Computed values

At the r2SCAN on r2SCAN+rVV10 geometries level, intact adsorbed InCl3 on bare Si(100) in the p(2×2) buckled-dimer reconstruction (surface coverage 0.85 nm⁻²) (remark: partly dissociated, with a bond stretched by over 18%; at best metastable, as a reacted form is lower) shows an adsorbate-induced vacuum level shift relative to the adsorbate-free surface of 0.60 eV.

At the r2SCAN on r2SCAN+rVV10 geometries level, intact adsorbed AlMe2Cl on amorphous InGaZnO4 with 6.9 OH per nm² (coverage 0.86 per nm²) (remark: one small patch, and a learned potential made the glass; the surface is metastable, as it has a lower form; a bond of the surface opens) shows an adsorbate-induced vacuum level shift relative to the adsorbate-free surface of 0.50 eV.